Simulation summary

At the AM05 level, SrLiBiTe3 [P21/m, monoclinic] shows an orientationally averaged effective hole mass (harmonic average) of 0.662 m_0.